When a surface Ni atom (bonded to 4 Si, and to N of the adsorbate; 0.3 Å above the adsorbate-free surface's top heavy atom) beside reacted Ta(NMe2)5 (split into C8H24N4Ta (on Ni and Si) and C2H6N (on Ni and Si)) on bare (010) surface of NiSi (space group Pnma, b < a and b < c) (coverage 0.44 × 10¹⁴ cm⁻²) is calculated with r²SCAN ΔSCF on r²SCAN+rVV10 geometries (remark: its lab check passed, but had no case like this; the thin slab distorts; the surface is metastable, as it has a lower form; other products may be lower), the core-level Ni 2p3/2 binding-energy shift (relative to the substrate's own line) is -0.92 eV, the initial-state part of the Ni 2p3/2 shift (relative to the substrate's own line) is -0.97 eV and the final-state (screening) part of the Ni 2p3/2 shift (relative to the substrate's own line) is 0.05 eV.